Computed values

Compound, Symmetry, System, Functional, Remark, Core-level Ge 2p binding-energy shift (relative to the perfect crystal) [eV], Initial-state part of the Ge 2p shift (relative to the perfect crystal) [eV], Final-state (screening) part of the Ge 2p shift (relative to the perfect crystal) [eV]
diamond-cubic Ge, Fd-3m, "vacancy of Ge next to interstitial F, at the measured lattice, charge -3, atom: Ge with 1 F at 1.79 Å and 3 Ge at 2.42 to 2.43 Å, 1.8 Å from the defect", r2SCAN ΔSCF, such values missed their lab check; one k-point can split like atoms by about 0.3 eV, 0.04, -0.21, 0.25